ordered Sc0.6Al0.4N (R-3m, rhombohedral), (0001)-plane biaxial strain: +0.8%
functional: GGA-PBE
CBM effective mass: 0.35 mₑ

GeHfO3 (Pm-3m), at 3 GPa
functional: GGA-PBE
CBM effective mass: 0.28 mₑ

ordered YSc0.5In0.5N2 (R3m, rhombohedral)
functional: DFT-LDA
CBM effective mass: 0.37 mₑ

SnHfZn2O6 (R3, rhombohedral), -0.5% [0001] uniaxial strain
functional: GGA-PBE
CBM effective mass: 0.28 mₑ